First-principles data

pristine Cu(111), ordered monolayer of the thiol C6HF5S (R-SH → RS* + ½ H2, R = pentafluorophenyl), packing density 3.04 molecules/nm², 1 per supercell | rev-vdW-DF2 (remark: not checked against measurements; without the metal adatoms that real thiolates bind) | reaction energy per molecule relative to the uncoated surface and gas-phase molecules (negative = favorable) -1.39 eV | ΔE_rxn per unit area (vs uncoated surface + gas, negative if exothermic) -4.2 eV/nm²